Simulation summary

rutile SnO2 (P42/mnm), Sb on Sn's site next to Zn on Sn's site, charge +1, spin 1, about C1 symmetry, nucleus: O with 2 Sn at 2.14 to 2.16 Å and 1 Zn at 2.29 Å, with the most spin; DFT-HSE06; isotropic hyperfine parameter a for ¹⁷O -25.2 MHz; uniaxial hyperfine constant b of the oxygen-17 nucleus (A∥ = a + 2b) -67.1 MHz; ¹⁷O quadrupole coupling constant -14.2 MHz; quadrupolar asymmetry parameter ηQ 0.36; spin density integrated over the atom's Voronoi cell 0.928 electrons; s-orbital spin population in the atom's PAW sphere 0.013 electrons
monoclinic HfO2 (P21/c), Al on Hf's site next to Al on Hf's site, charge -1, spin 1/2, about C1 symmetry, nucleus: O with 1 Al at 1.95 Å and 2 Hf at 2.01 to 2.03 Å, 2.54 Å from the atom with the most spin; r2SCAN on HSE06 geometries (remark: this charge is never the stable one; in a test radical the isotropic part was over 25% off the all-electron value); isotropic hyperfine parameter a for ¹⁷O -7.86 MHz; uniaxial hyperfine constant b of the oxygen-17 nucleus (A∥ = a + 2b) -7.32 MHz
β-Ga2O3, Si_Ga-C_O complex, charge 0, spin 1/2, on the Ga site with 4 O at a mean 1.84 Å and the O site with 3 Ga at a mean 1.87 Å, about C1 symmetry, nucleus: O with 3 Ga at 1.85 to 1.93 Å, 2.76 Å from the atom with the most spin; r2SCAN on HSE06 geometries (remark: in a test radical the isotropic part was over 25% off the all-electron value); isotropic hyperfine parameter a for ¹⁷O -29.4 MHz; uniaxial hyperfine constant b of the oxygen-17 nucleus (A∥ = a + 2b) -7.64 MHz
monoclinic ZrO2 (P21/c), La on Zr's site next to interstitial H, charge +1, spin 1/2, about C1 symmetry, nucleus: O with 1 O at 2.10 Å and 4 Zr at 2.22 to 2.45 Å, 2.1 Å from the atom with the most spin; r2SCAN on HSE06 geometries (remark: a lower, rearranged state exists; in a test radical the isotropic part was over 25% off the all-electron value); isotropic hyperfine parameter a for ¹⁷O -91.8 MHz; uniaxial hyperfine constant b of the oxygen-17 nucleus (A∥ = a + 2b) -69.0 MHz
Mg1 O1, Na_Mg-N_O complex, charge 0, spin 1, about C2v symmetry, nucleus: O with 6 Mg at 2.09 to 2.13 Å, 2.92 Å from the atom with the most spin, mean of 4 alike; DD-PBE0 on HSE06 geometries; isotropic hyperfine parameter a for ¹⁷O -2.94 MHz; uniaxial hyperfine constant b of the oxygen-17 nucleus (A∥ = a + 2b) -2.97 MHz; ¹⁷O quadrupole coupling constant 0.52 MHz; spin density integrated over the atom's Voronoi cell 0.029 electrons
α-Al2O3 (R-3c), Hf on Al's site next to Zn on Al's site, charge +1, spin 1/2, about C1 symmetry, nucleus: O with 4 Al at 1.86 to 1.99 Å, 2.4 Å from the atom with the most spin; r2SCAN on HSE06 geometries (remark: HSE06, which gave the structure, may spread the hole too far; in a test radical the isotropic part was over 25% off the all-electron value); isotropic hyperfine parameter a for ¹⁷O -13.8 MHz; uniaxial hyperfine constant b of the oxygen-17 nucleus (A∥ = a + 2b) -13.3 MHz
C-type Y2O3, H_i-H_i complex, charge -1, spin 1/2, about C3 symmetry, nucleus: O with 4 Y at 2.25 to 2.31 Å and 1 H at 2.53 Å, 2.53 Å from the atom with the most spin, mean of 3 alike; DFT-HSE06 (remark: this charge is never the stable one); isotropic hyperfine parameter a for ¹⁷O -12.2 MHz; uniaxial hyperfine constant b of the oxygen-17 nucleus (A∥ = a + 2b) -7.64 MHz; ¹⁷O quadrupole coupling constant -0.92 MHz; quadrupolar asymmetry parameter ηQ 0.49; spin density integrated over the atom's Voronoi cell 0.042 electrons; s-orbital spin population in the atom's PAW sphere 0.002 electrons
alpha-quartz GeO2 (P3121), N on O's site next to N on O's site, charge -1, spin 1/2, about C1 symmetry, nucleus: O with 2 Ge at 1.74 to 1.76 Å, 2.88 Å from the atom with the most spin; DD-PBE0 on HSE06 geometries (remark: this charge is never the stable one); isotropic hyperfine parameter a for ¹⁷O -4.61 MHz; uniaxial hyperfine constant b of the oxygen-17 nucleus (A∥ = a + 2b) -1.04 MHz; ¹⁷O quadrupole coupling constant -7.46 MHz; spin density integrated over the atom's Voronoi cell 0.004 electrons